Calculated properties

## triclinic SbAsO2F2 (P1)
r2SCAN50 results
calculated energy gap: 7.18 eV

## Fe8Ga (I4/mmm)
PBEsol+SOC results
calculated energy gap: 0.00 eV

## ScBrCl2 (P1)
HSE06+D3 results
atomic volume: 28.8 Å³/atom

## orthorhombic Al4IrCuTa4 (Amm2)
r2SCAN+rVV10 results
remark: doubtful: it includes the strain energy of another functional's geometry
formation energy: -0.35 eV per atom

## tetragonal Rb2Mg2SbBi (P4mm)
RS-DDH results
calculated minimum direct energy gap: 1.350 eV

## cubic InCu4Re (F-43m)
r²SCAN results
lowest optical phonon frequency at Γ (imaginary shown as negative): 76.97 cm-1

## RbTlIn2Cl4 (P2/m), +2.4% biaxial strain in the (010) plane
r²SCAN results
strain energy: 2.973 meV atom⁻¹
avg. in-plane stress (+ = tension): 0.576 GPa

## CsZnAs (P63/mmc)
GAM results
shear modulus (VRH average): 16.17 GPa
isotropic Young's modulus in the Voigt–Reuss–Hill (VRH) scheme: 39.18 GPa
elastic stiffness constant C11: 57.25 GPa
elastic stiffness constant C12: 13.75 GPa
elastic stiffness constant C13: 6.25 GPa
elastic stiffness constant C33: 41.24 GPa